DFT results

| compound | space group | case | theory | remark | result |
|---|---|---|---|---|---|
| beta-silicon nitride | - | vacancy–carbon complex (V_Si–C_Si) | HSE06 | the host may rearrange around C_Si–v_Si(-2); C_Si–v_Si can rearrange into a lower defect; v_Si can rearrange into a lower defect | binding energy of the complex (positive = bound) for E_F at midgap 1.41 eV |
| BaCu(CO3)F2 | Pbcm | neutral C vacancy, C-rich | r2SCAN | - | formation energy E_f 6.53 eV |
| LaY0.125In0.875O3 | Pnma | random alloy | r2SCAN | - | ΔE_f -2.92 eV per atom |
| PdO2 | Pnnm | (100) surface, ending in O over Pd, from the bulk band edges | r2SCAN | - | EA 6.94 eV |